1. C2ScTa (space group R-3m, #166): PET-OMAD-S (machine-learned potential) average volume per atom 11.4 A^3/atom